Crystal & Symmetry & Method & Result \\
\hline
TlRhNpS3 & P21/m & r2SCAN+rVV10 & absolute local spin moment on Rh including SOC 0.18 Bohr magnetons; absolute local spin moment on Np including SOC 2.95 Bohr magnetons \\
UCaTlCl$_{6}$ & P$\bar{3}$1c & r2SCAN+U & absolute local spin moment on U including SOC 2.61 Bohr magnetons; total spin moment M$_{spin}$ with spin–orbit coupling (SOC) 2.90 μB per formula unit \\
Zr2Co2Pt & P4/mbm & r²SCAN & absolute local spin moment on Zr including SOC 0.15 Bohr magnetons; absolute local spin moment on Co including SOC 1.11 Bohr magnetons; total spin moment M$_{spin}$ with spin–orbit coupling (SOC) 1.51 μB per formula unit \\
PuPO$_{4}$ & P2$_{1}$/c & r²SCAN & absolute local spin moment on Pu including SOC 4.34 Bohr magnetons; total spin moment M$_{spin}$ with spin–orbit coupling (SOC) 4.85 μB per formula unit \\